According to DD-RSH-CAM, a Pd interstitial (Pd_i) in corundum (alumina) (remark: a lower state may be missing; this method missed its lab check on levels) has a zero-phonon energy for electron capture at a centre of charge +2 of 5.16 eV, a lattice relaxation energy for electron capture by the +2 charge state of 1.56 eV, an average vibrational quantum for electron capture by a centre of charge +2 of 92 meV, a lower bound on the HR factor for electron capture at charge +2 of 17.0, a classical energy barrier to non-radiative electron capture by the defect in charge state +2 of 2.08 eV and an emission peak energy for radiative electron capture in charge state +2 of 3.60 eV.
According to B3LYP-D4/C-PCM, the first intermediate along the pathway for aqueous Ge–O cleavage by HCl in GeO2 modeled as the GeF3-OGe(OH)3 cluster (3 further explicit waters, etchant at 1 mol/L, its parts already together, associative path; at this point: adduct) has an internuclear distance of the scissile Ge–O bond to the leaving group of 1.765 Å.
At the r2SCAN meta-GGA level, an O vacancy with added 2 F near the interface of amorphous SiO2 on amorphous InGaZnO4 (0.3 Å into the amorphous SiO2 from interface 1) (remark: one site in one model; a nearby site is lower; a lower state of another sort isn't counted; not checked against measurements) shows a ΔE of the passivation reaction with F2 molecules as reference, E_F = midgap of a-InGaZnO4 (ΔE < 0 exothermic) of -6.52 eV and a passivation reaction energy (negative if exothermic) from 2 HF, releasing H2, Fermi level at mid-gap of amorphous InGaZnO4 of -0.88 eV.
According to LAK on r2SCAN geometries, an O atom (bonded to 2 In, 1 Ga and 1 Zn; 2.51 Å from the defect) at interstitial H (charge -1; as H on metal; nearest metals In at 1.9 Å, In at 2.1 Å, In at 2.8 Å, In at 2.8 Å and Zn at 2.9 Å) in reduced-density amorphous InGaZnO4 (ρ = 4.75 g cm⁻³) (remark: such values missed their lab check; a learned potential made the glass; the structure isn't a minimum in HSE06; usually not the lowest form at this charge) has a ¹⁷O quadrupolar coupling constant C_Q of 2.70 MHz.
According to HSE06 ΔSCF on r2SCAN geometries, the complex formed by a substitutional Cl impurity at the C site and a H interstitial (Cl_C–H_i) in 4H-silicon carbide (4H polytype, charge +2, on the C site with 4 Si at 1.89 Å, atom: Cl with 4 Si at 2.25 to 2.49 Å, part of the defect) (remark: such values missed their lab check, which had only other elements) has a Cl 2p XPS chemical shift vs. Cl on the C site (q = +3) of -0.68 eV.
According to optB88-vdW//rev-vdW-DF2, Si adatom layer on NiSi(111) terminated by both Ni and Si atoms (lateral cell area: 1.16 nm²) (remark: not checked against measurements) has an E_f per adsorbate at 0.9 nm⁻² (average, referenced to SiH4(g) and H2(g)) of -0.52 eV, an E_f per adsorbate at 2.6 nm⁻² (average, referenced to SiH4(g) and H2(g)) of -0.51 eV and an E_f per adsorbate at 13.0 nm⁻² (average, referenced to SiH4(g) and H2(g)) of -0.10 eV.
According to harmonic transition-state theory on RPBE//rev-vdW-DF2, the reaction Mo(cyclo[CCHCHCHCH])(Cp)* → Mo(Cp)* + cyclo[CCHCHCHCH]* on Si-terminated tetragonal MoSi2(112) has a log10 k_fwd (s⁻¹) at 200 °C of 11.5, a log10 k_fwd (s⁻¹) at 300 °C of 11.9, a log10 k_fwd (s⁻¹) at 400 °C of 12.2 and a log10 of the site-normalized backward rate constant in s⁻¹ at unit coverages, 300 °C of 1.8.
At the r2SCAN+rVV10 level, a 5-layer-thick WS2 film stacked AbA-BaB-AcA-BaB-AbA (site order: bottom to top, uppercase = anion) (remark: not checked against measurements) shows a conduction band minimum at 0.53 of the way along Γ–K relative to the top vacuum level of -4.059 eV, a projected weight of the lowest-energy conduction band state on layer 1 from the bottom of 12 %, a projected weight of the lowest-energy conduction band state on layer 2 from the bottom of 26 %, a projected weight of the lowest-energy conduction band state on layer 3 from the bottom of 22 %, a projected weight of the lowest-energy conduction band state on layer 4 from the bottom of 26 % and a projected weight of the lowest-energy conduction band state on layer 5 from the bottom of 12 %.